| formula | case | functional | remark | result |
|---|---|---|---|---|
| WCl6 adsorbed on hydroxylated monoclinic ZrO2(-111), with 4.5 bridging OH per nm² | coverage 0.75 per nm², intact | RPBE-D3//r2SCAN+rVV10 | not checked against measurements; at best metastable, as a reacted form is lower in r2SCAN+rVV10; a bond of the surface opens | E_slab+ads − E_slab − E_ads,free -0.98 eV |
| one indium atom on an unsupported 1T-TiS2 monolayer with two sulfur vacancies, one on each side, at the closest possible distance | at the first-order saddle point of the penetration path | r2SCAN+rVV10 | - | energy cost of deforming the sheet 1.98 eV |
| gaseous Al(OMe)3 | name: trimethoxoaluminium | ωB97X-D3(BJ) | - | energy of zero-point vibrations 3.464 eV |
| α-Al2O3 | pair made of a missing O atom and Al-site Ge (V_O–Ge_Al), charge 0, spin 1/2, about C1 symmetry, nucleus: Al with 5 O at 1.82 to 1.98 Å, 3.18 Å from the atom with the most spin | DD-PBE0 on HSE06 geometries | - | ²⁷Al nuclear quadrupole coupling constant (NQCC) 3.96 MHz; net spin within the atom's Voronoi cell 0.107 electrons |